Calculated properties

| formula | space group | system | functional | remark | result |
|---|---|---|---|---|---|
| Rb2CuTaTe2Se2 | Fdd2 | - | r²SCAN+rVV10 | - | ΔE_f -0.9 eV atom⁻¹ |
| LaOsAl2 | Cmcm | - | PBEsol | - | incompressibility 85 GPa |
| La16CuNi7O32 | P-1 | - | r²SCAN+U | - | G 69 GPa; Young's modulus 178 GPa |
| FrUO3F | Imma | - | r²SCAN+D4 | - | ΔE_f -3.2 eV atom⁻¹ |
| Ca2SnBr6 | R-3m | - | r²SCAN+U ΔSCF, scaled to measurement | - | estimated lowest 4f→5d absorption energy of Ce³⁺ 3.17 eV |
| PdPt3Sc4O14 | Pmna | - | r2SCAN | - | incompressibility 224 GPa |
| K2Zn2HfSeS4 | C2/c | - | r2SCAN | - | incompressibility 32 GPa |
| Pd4Al | I4/m | - | r2SCAN | - | volume per atom 15 A^3/atom |
| Zr3Te4 | P-3m1 | - | r²SCAN+rVV10 | - | volume per atom 27 A^3/atom |
| WNiB | Pnma | H_{i} defect | r2SCAN | - | E_b of one added H atom -1.13 eV; volume change on inserting one H atom 2.5 Å³; net spin moment change of the simulation cell after inserting one hydrogen atom 0.00 μ_B |
| PbThI6 | P-31c | - | r2SCAN | - | high-frequency dielectric constant ε_∞ (r2SCAN) 4.51 |
| BaZrSb | P4/nmm | - | r2SCAN | - | ΔE_f -0.8 eV atom⁻¹ |
| MgNi8In3N2 (001) | P2/m | - | RPBE | relaxed again to a volume 8% larger than its try's | RPBE ΔE_ads(*O) 0.20 eV; DFT-RPBE CO adsorption energy -1.43 eV; DFT-RPBE adsorption energy of atomic oxygen minus that of CO 1.64 eV |
| TiO2 (100) | Imma | on: cation | r²SCAN+U | - | H2O adsorption energy (ΔE_ads) at a cationic metal or metalloid center -0.59 eV; NH3 adsorption energy (ΔE_ads) at a cationic metal or metalloid center -0.74 eV; adsorption energy difference (H2O minus NH3) at a metal or metalloid cation site 0.15 eV |
| Ba4GeSe2 | I-42d | - | r2SCAN | - | incompressibility 28 GPa |
| Ni4Pt5 | C2/m | - | r2SCAN | - | volume per atom 13 A^3/atom |